crystal & case & functional & remark & result \\
\hline
elementary step chd* → cyclo[CH$_{2}$CHCHCHCHCH]* + H* on Mo(110) with coadsorbed CO at 10.7 per nm² & 1.12 nm² cell, chd: 1,3-cyclohexadiene & r2SCAN+rVV10//rev-vdW-DF2 & the same calculation in rev-vdW-DF2 missed its lab check on clean surfaces' barriers; any barrier to entering the layer is left out; the top lies below the separated reactants or products & apparent activation barrier, referenced to the gas-phase reactant -0.63 eV \\
the reaction Ir(MeCp)(chd)* → Ir(chd)* + (MeCp)* on Ir(211) precovered with 7.7 O per nm² & 1.82 nm² cell, chd: 1,3-cyclohexadiene & RPBE//rev-vdW-DF2 & - & apparent activation barrier, referenced to the gas-phase reactant 1.06 eV \\
the reaction AlI3* → AlI2* + I* on Al/Ir-terminated IrAl(110) precovered with 2.9 PF3 per nm² & 1.02 nm² cell & optB88-vdW//rev-vdW-DF2 & the same calculation in rev-vdW-DF2 missed its lab check on clean surfaces' barriers; the saddle has no imaginary mode on a rigid slab; the layer rearranges into a higher form than its reference, and a lower one may exist & apparent activation barrier, referenced to the gas-phase reactant -2.62 eV; change in apparent activation energy relative to the clean surface, both measured from the gas phase 0.51 eV \\
dissociation of adsorbed Si$_{3}$H$_{8}$ into adsorbed SiH$_{3}$SiH$_{2}$ and SiH$_{3}$ on the Si-terminated (112) surface of tetragonal WSi$_{2}$ carrying 6.4 Br atoms per nm² & 1.24 nm² cell & RPBE//rev-vdW-DF2 & the layer has a lower arrangement that the search missed; the surface itself rearranges; the layer rearranges into a higher form than its reference, and a lower one may exist; DFT didn't follow the whole path & apparent activation barrier, referenced to the gas-phase reactant 3.28 eV; change in apparent activation energy relative to the clean surface, both measured from the gas phase 2.27 eV \\
the reaction Ni(iPr-dad)2* → Ni(iPr-dad)* + iPr-dad* on Al/Ni-terminated NiAl(110) precovered with 1.8 CH3CH(CH2)CH3 per nm² & 1.64 nm² cell, iPr-dad: 1,4-diisopropyl-1,4-diazabutadiene & r2SCAN+rVV10//rev-vdW-DF2 & the same calculation in rev-vdW-DF2 missed its lab check on clean surfaces' barriers; any barrier to entering the layer is left out; DFT didn't follow the whole path & apparent activation barrier, referenced to the gas-phase reactant -0.63 eV \\
the reaction Rh(EtCp)(cod)* → Rh(EtCp)* + cod* on Rh(211) precovered with 11.2 H per nm² & 1.78 nm² cell, cod: 1,5-cyclooctadiene & optB88-vdW//rev-vdW-DF2 & the same calculation in rev-vdW-DF2 missed its lab check on clean surfaces' barriers; the barrier may be too high, as the path starts above the reactants' lowest state; a lower path, on which other bonds change too, may exist; DFT didn't follow the whole path & apparent activation barrier, referenced to the gas-phase reactant -0.65 eV \\
dissociation of adsorbed AlCl3 into adsorbed AlCl2 and Cl on the Ti-covered, Al-terminated Al3Ti(110) surface (17.9 Ti nm⁻²) & in-plane cell area 1.4 nm² & r2SCAN+rVV10//rev-vdW-DF2 & the same calculation in rev-vdW-DF2 missed its lab check on clean surfaces' barriers; the surface itself rearranges; the program warned about an electronic state & apparent activation barrier, referenced to the gas-phase reactant -3.51 eV; change in apparent activation energy relative to the clean surface, both measured from the gas phase -1.65 eV \\
the reaction Ru(C6H6)(chd)* → Ru(cyclo[CCHCHCHCHCH])(chd)* + H* on Al-terminated RuAl(100) precovered with 16.1 H per nm² & 1.61 nm² cell, chd: 1,3-cyclohexadiene & r2SCAN+rVV10//rev-vdW-DF2 & the same calculation in rev-vdW-DF2 missed its lab check on clean surfaces' barriers; the barrier may be too high, as the path starts above the reactants' lowest state; any barrier to entering the layer is left out & apparent activation barrier, referenced to the gas-phase reactant -0.03 eV \\
*CH$_{3}$CH$_{2}$OH → *CH$_{3}$CHOH + *H on CH$_{2}$CHCHCH$_{2}$*-precovered Ru(0001), 2.0 CH$_{2}$CHCHCH$_{2}$* nm⁻² & 1.02 nm² cell & optB88-vdW//rev-vdW-DF2 & the same calculation in rev-vdW-DF2 missed its lab check on clean surfaces' barriers; any barrier to entering the layer is left out & apparent activation barrier, referenced to the gas-phase reactant 0.11 eV \\
MoBr$_{4}$* → MoBr$_{3}$* + Br* on tetragonal MoSi$_{2}$(112), Si-terminated, 6.5 CH$_{3}$ nm⁻² precoverage & 1.24 nm² cell & r2SCAN+rVV10//rev-vdW-DF2 & the same calculation in rev-vdW-DF2 missed its lab check on clean surfaces' barriers; the layer has a lower arrangement that the search missed; the surface itself rearranges; the layer rearranges into a higher form than its reference, and a lower one may exist; may include a further rebuilding of the surface & apparent activation barrier, referenced to the gas-phase reactant 0.82 eV \\
the reaction Co(iPr-amd)2* → Co(iPr-amd)* + iPr-amd* on Si-terminated CoSi2(111) precovered with 6.1 Co per nm² & 1.49 nm² cell, iPr-amd: N,N'-diisopropylacetamidinate & rev-vdW-DF2 & this method missed its lab check on clean surfaces' barriers; DFT didn't follow the whole path & apparent activation barrier, referenced to the gas-phase reactant -3.44 eV \\
MoOCl$_{4}$* → MoOCl$_{3}$* + Cl* on Mo-precovered, Si-terminated Mo$_{3}$Si(110) (17.7 Mo/nm²) & 1.35 nm² cell & RPBE//rev-vdW-DF2 & - & apparent activation barrier, referenced to the gas-phase reactant -5.62 eV; change in apparent activation energy relative to the clean surface, both measured from the gas phase -4.00 eV \\
reaction Ti(N(CH3)2)2Cl2* → Ti(N(CH3)2)2Cl* + Cl* on Al-terminated γ-TiAl(110) precovered with 6.6 H per nm² & 1.37 nm² cell & RPBE//rev-vdW-DF2 & counts from the reactant's rearranged layer & apparent activation barrier, referenced to the gas-phase reactant -0.25 eV; change in apparent activation energy relative to the clean surface, both measured from the gas phase -0.29 eV \\
the reaction cyclo[C(CH3)(SiI3)CHCHCHCH]* → (MeCp)* + SiI3* on Si-terminated HfSi(210) (axes b < c < a) & - & RPBE//rev-vdW-DF2 & it probably has a faster way to split; further bonds break past the saddle & apparent activation barrier, referenced to the gas-phase reactant 0.16 eV \\
the reaction Ti(CH3)2Cp2* → Ti(CH2)(CH3)Cp2* + H* on Si-terminated C54-TiSi2(111) precovered with 8.8 Si per nm² & 1.82 nm² cell & optB88-vdW//rev-vdW-DF2 & the same calculation in rev-vdW-DF2 missed its lab check on clean surfaces' barriers; the search may have missed a lower arrangement of the layer; only an estimate, as no saddle converged & apparent activation barrier, referenced to the gas-phase reactant -0.17 eV; change in apparent activation energy relative to the clean surface, both measured from the gas phase 0.01 eV \\
reaction AlH3(N(CH3)3)* → AlH2(N(CH3)3)* + H* on Al/Sc-terminated Al3Sc(111) precovered with 2.5 Me-amd per nm² & 2.03 nm² cell, Me-amd: N,N'-dimethylacetamidinate & r2SCAN+rVV10//rev-vdW-DF2 & the same calculation in rev-vdW-DF2 missed its lab check on clean surfaces' barriers; the layer rearranges into a higher form than its reference, and a lower one may exist & apparent activation barrier, referenced to the gas-phase reactant -1.05 eV \\